Computed values

Task: estimate the DFT (r2SCAN) result for LaFe2AsN (Cmcm).
Answer: mean atomic volume 15.5 Å^3/atom

Task: estimate the r2SCAN with HSE06 band edges result for a Mg-for-Al substitution in Sr5CaAl2O8F2 (Fmm2) (remark: further charges may be stable).
Answer: spectral width of the emission at T = 300 K (e⁻ capture, initial q = 0) 0.73 eV

Q: What does hybrid DFT (HSE06) give for Hg on the S site in mercury beryllium sulfide HgBeS2 (Pna2_1) (Wyckoff position 4a (0.11, 0.16, 0.6)) (remark: further charges may be stable)?
A: The ε(+2/+1) − Ev is 2.00 eV, the Ec − ε(+2/+1) is 0.57 eV, the ε(+1/0) − Ev is 2.12 eV and the Ec − ε(+1/0) is 0.46 eV.

Task: estimate the hybrid DFT (HSE06) result for a F-for-O substitution in aluminum tungsten oxide AlWO4 (C2/m) (on the 8j site with fractional coordinates 0.15, 0.25, 0.3) (remark: further charges may be stable).
Answer: ε(+1/0) − Ev 1.85 eV and Ec − ε(+1/0) 0.49 eV

Task: estimate the hybrid DFT (HSE06) result for B on Be's site next to F on O's site in wurtzite BeO (P63mc) (remark: B_Be–F_O(-3) can rearrange into a lower defect; B_Be–F_O can rearrange into a lower defect).
Answer: net spin moment at charge -3 1 μ_B

Q: What does DFT (r2SCAN) give for the (001) face of intermetallic SrNi2Sn2 (P4/nmm) (terminated by a half-occupied layer of Sr, with Sn beneath)?
A: The WF is 2.12 eV.

Task: estimate the hybrid DFT (HSE06) result for O vacancy in YScO3 (Pnma) (site 8d at 0.19 0.57 0.69) (remark: further charges may be stable).
Answer: ε(+2/+1) − Ev 3.33 eV, Ec − ε(+2/+1) 3.00 eV, ε(+1/0) − Ev 4.08 eV, Ec − ε(+1/0) 2.25 eV, ε(0/-1) − Ev 5.49 eV and Ec − ε(0/-1) 0.84 eV

Task: estimate the DFT (r2SCAN) result for the (10-14) face of hafnium aluminum nitride Hf2AlN (R-3m) (Hf-terminated, with AlN beneath).
Answer: surface energy 1.49 J m⁻²

Q: What does DFT (r2SCAN) give for the (001) surface of ZrFe5P3 (Pnma) (ending in P over Fe and Fe)?
A: The direction-averaged surface stress (tensile positive) is 0.3 N/m.

Q: What does DFT (r2SCAN) give for the (11-1) face of calcium niobium fluoride CaNbF6 (C2/m) (F-terminated, with CaNbF4 beneath)?
A: The Nb magnetic moment (topmost sites, within atomic spheres) is 0.44 μ_B.

Task: estimate the r2SCAN+rVV10 result for CeP2O6F2 (P-3m1).
Answer: distance between the nearest phosphorus and oxygen atoms 1.51 Å, distance between the nearest phosphorus and fluorine atoms 1.55 Å and distance between the nearest cerium and oxygen atoms 2.23 Å

Task: estimate the r2SCAN+rVV10 result for the yttrium chloride YCl3 (P-31c).
Answer: theoretical 1L band gap 5.55 eV